DFT results

At the vdW-DF3-opt2 level, Hf2RhRu (1 1 0) [#123] (film thickness 4.5 Å) shows a near-Fermi-level density of states (DOS, window half-width ≈ 0.2 eV) of 0.712 states/eV per atom. At the WC level, the (11-20) surface of WC-type HfS [P-6m2] (11.7 Å film) (remark: doubtful: it includes the strain energy of another functional's geometry) shows a surface energy of 2.14 J m⁻². According to PBEsol, B19 MoRh (1 0 0) [#51] (film thickness 13.1 Å) has an average distance from each atom to its closest neighbor of 2.604 Å, a film thickness t from the outermost nuclear positions of 10.92 Å and a minimum interatomic distance of 2.565 Å. According to PBEsol, Cr substituting for Mn in Zr2VMnGe2 [P-4m2] (1 in 4) (remark: doubtful) has an energy of substitution of 0.21 eV. At the vdW-DF-C09 level, ordered Hf0.5Ti1.5CN (1 1 0) [#99] (film thickness 4.4 Å) shows a theoretical bandgap of 0.00 eV. According to r2SCAN, a neutral missing Al atom (site 5 of 5) in Al5AsGa3N7 [#8] (simulation box of 32 atoms) has a mean radial displacement of the defect's first coordination shell (positive outward) of 0.206 Å and a greatest distance moved by any host atom of 0.281 Å. At the HSE12s level, C3NY8 [#166] shows a near-Fermi-level density of states (DOS, window half-width ≈ 0.4 eV) of 0.541 states/eV per atom. At the HISS level, a (110) thin film of MgPdRhSc (film thickness ~11 Å) shows a theoretical bandgap of 0.00 eV. According to HSE12, the (010) surface of Cd2HgSeTe2 [Cmc21] (11.7 Å film) has a CBM depth below vacuum of 4.00 eV. At the PBEsol level, a neutral In vacancy in Hf5In3 [P63/mcm] (32-atom cell, In-rich) shows a defect formation enthalpy ΔHf of 2.89 eV. According to LDA, Ag4As3Ba2Bi [#115] (remark: doubtful) has a near-Fermi-level density of states (DOS, window half-width ≈ 0.4 eV) of 0.287 states/eV per atom. According to PBEsol+D3(BJ), ordered Ga0.75Al0.25P0.75Sb0.25 (11-20) [#160] (film thickness 9.9 Å) (remark: doubtful: it includes the strain energy of another functional's geometry) has a surface energy of 0.97 J m⁻². At the PBEsol level, Ir2La2P3Pt2 (1 0 0) [#119] (film thickness 8.2 Å) shows a near-Fermi-level density of states (DOS, window half-width ≈ 0.2 eV) of 0.548 states/eV per atom. At the HLE16 level, K6Fe2O5 [Cm] shows a theoretical maximum gap around the Fermi energy of 1.788 eV and a theoretical energy gap between occupied and unoccupied states of 1.788 eV. At the PBEsol level, a neutral Mn antisite on the Cl site in a sheet of CaCl6Mn (simulation box of 32 atoms) (remark: doubtful: a label or description may not fit the structure that was computed) shows a CBM depth below vacuum of 6.26 eV. At the LDA level, Cu substituting for Ge in GeAs2Te4 [R-3m] (1 in 4) (remark: doubtful: it includes the strain energy of another functional's geometry) shows an energy of substitution of 0.37 eV.